{"formula": "titanium disilicide", "sg": "Cmcm", "case": "C at an interstitial site, another low site, C next to 3 Si and 2 Ti, 1.77 Å from the nearest ideal Ti site", "xc": "DFT-r2SCAN", "remark": "rough, from a coarse k-mesh", "defect relaxation volume [Å3]": 10.2}
{"formula": "Si₀.₅Ge₀.₅(100)-(2×1) with one F per dimer atom", "case": "etch step (*GeF)(*Si)2SiF + F(g) → (*Si)2SiF2 + *GeF• (F• breaking the Si-Ge dimer bond, from the Si side), at a site where one Si atom starts bonded to F at 1.59, Si at 2.35, Si at 2.36, Ge at 2.47 Å, 1.22 nm² cell", "xc": "RPBE//r²SCAN+rVV10", "remark": "not checked against measurements; one random arrangement of the alloy", "product energy with respect to the separated reactants [eV]": -3.98}
{"formula": "hafnium disilicide", "sg": "Cmcm", "case": "free-standing [001] NW (diameter 0.92 nm), 15 atoms per repeat, as Hf5Si10", "xc": "PBEsol on rescaled r²SCAN geometries", "remark": "partly reconstructed from the ideal cut", "Fermi-level DOS per atom [states/(eV atom)]": 0.626}
{"formula": "scandium nitride", "sg": "Fm3̄m", "case": "in tension along [110], other stresses relaxed", "xc": "DFT-PBEsol", "remark": "past the first instability in r2SCAN", "tensile Cauchy stress σ at a strain of 37.5% [GPa]": 46.4}
{"formula": "bare AlN(10-10)", "case": "Si atom (bonded to N and 3 C; one of 2 alike) of intact adsorbed SiMe3(NHSiMe3), coverage 0.59 per nm²", "xc": "r²SCAN ΔSCF on r²SCAN+rVV10 geometries", "remark": "not checked against measurements; at best metastable, as a reacted form is lower", "ΔE_B(Si 2p3/2) vs. gas-phase SiMe3(NHSiMe3) Si bonded to N and 3 C [eV]": 0.71, "initial-state part of the Si 2p3/2 shift (relative to Si bonded to N and 3 C in gaseous SiMe3(NHSiMe3)) [eV]": 1.81, "final-state (screening) part of the Si 2p3/2 shift (relative to Si bonded to N and 3 C in gaseous SiMe3(NHSiMe3)) [eV]": -1.10}
{"formula": "Si(CH₃)₃(ads) → Si(CH₃)₂(ads) + CH₃(ads) on Pt(111)", "xc": "RPBE//rev-vdW-DF2", "remark": "not checked against measurements", "reaction energy for separately adsorbed reactants and products [eV]": -0.48}
{"formula": "elementary step HI* → H* + I* on the Si-terminated TaSi₂(101̄2) surface bearing 6.5 pre-adsorbed I per nm²", "case": "1.53 nm² cell", "xc": "optB88-vdW//rev-vdW-DF2", "remark": "the same calculation in rev-vdW-DF2 missed its lab check on clean surfaces' barriers; the barrier may be too high, as the path starts above the reactants' lowest state; the layer rearranges into a higher form than its reference, and a lower one may exist; the search may have missed a lower arrangement of the layer", "E_TS relative to the gas-phase reactant [eV]": 0.81, "change in transition-state energy from the clean surface, with both energies relative to the gas [eV]": 1.14}
{"formula": "SiH₃CH₃ on Ni/Si-terminated NiSi(111) with 2.6 preadsorbed Si atoms per nm²", "case": "1.16 nm² cell", "xc": "r²SCAN+rVV10//rev-vdW-DF2", "remark": "the same calculation in rev-vdW-DF2 missed its lab check on clean surfaces", "adsorption energy ΔE_ads (exothermic negative) [eV]": -0.31, "adsorption energy penalty vs. the clean surface (positive = weaker binding) [eV]": 0.11}